| formula | space group | case | functional | remark | result | experiment |
|---|---|---|---|---|---|---|
| Ag3Cu5O4 | Cm, monoclinic | +1.6% uniaxial strain along [001], other dimensions held | GGA-PBEsol | doubtful: the gap is so narrow that the bands may be inverted | electron band mass 0.80 m₀ | - |
| Fe2PtPd | I4/mmm, tetragonal | - | optB88-vdW | - | density of electronic states g(E) within roughly 0.4 eV on either side of the Fermi level 0.770 states/eV per atom; spin polarisation of the electronic states near the Fermi level -54.86 %; largest local magnetic moment (spin contribution) 2.935 μB | - |
| body-centered cubic nickel | - | at 10 GPa | DFT-LDA | - | unit cell dimension a 2.686 angstrom; mass density 10.06 g/cc; mean nearest-neighbor separation 2.326 angstrom; minimum first-shell coordination distance d_min of Ni 2.326 angstrom; maximum first-shell Ni–neighbour separation r_max 2.326 angstrom; ΔV/V -3.521 % | Ni (bcc, Im-3m): a = 2.82 Å (film, for GaAs(001), epitaxial on GaAs(001), grown at 170 K); Ni (cubic, Fm-3m) at ambient pressure: density = 8.9 g/cm³ (293 K) |
| Cs2CuPBr6 | P4/mmm, tetragonal | - | SevenNet-l3i5 (machine-learned potential) | without LO-TO splitting | ω_max(Γ) 228 cm^-1 | - |
| BaSrRuTiO6 | P4_2/mmc, tetragonal | - | r²SCAN | doubtful: it includes the strain energy of another functional's geometry | formation energy per atom -2.73 eV atom⁻¹ | - |
| Al4AsP3 | P-43m, cubic | - | r²SCAN | - | bulk modulus B 87 GPa | - |
| Ba2AuSbS4 | Pmmm, orthorhombic | - | GGA-PBEsol | - | density of electronic states g(E) within roughly 0.2 eV on either side of the Fermi level 0.281 states/eV per atom | - |
| Pb4SnS3Te2 | I4mm, tetragonal | - | DFT-LDA | - | mean atomic volume 27.9 Å^3/atom | - |
| cubic calcium titanate | - | - | GGA-PBEsol | - | harmonic average of the effective mass of holes over crystal directions 1.134 m₀ | - |
| brizziite (sodium antimonate) | - | - | GGA-PBE | - | elastic tensor component C33 83.17 GPa; elastic tensor component C44 18.02 GPa; ν (Hill average) 0.292; longitudinal wave velocity of the polycrystalline aggregate 4.995 km/s; v_t (polycrystal) 2.707 km/s; Debye temperature Θ_D from the average sound velocity 376.4 K | - |
| GeSiO4 | P21/c | - | GGA-PBEsol | - | mean atomic volume 8.0 Å^3/atom | - |
| H4CoO2BrCl | Cm | spins ferromagnetic | GGA-PBE | doubtful | unit cell dimension a 9.080 angstrom | - |
| In4P3Sb | Cm, monoclinic | - | GGA-PBEsol | without LO-TO splitting | ω_max(Γ) 319 cm^-1 | - |
| In6Se | R-3m, rhombohedral | - | DFT-LDA | doubtful: it includes the strain energy of another functional's geometry | formation energy per atom 0.06 eV atom⁻¹ | - |
| WMoS4 | - | nanosheet, +0.75% uniaxial strain along a shortest lattice vector | GGA-PBE | - | electron band mass 0.39 m₀ | - |
| W3Ge2Si4 | Cm, monoclinic | at 4 GPa | GGA-PBE | - | mean atomic volume 14.0 Å^3/atom | - |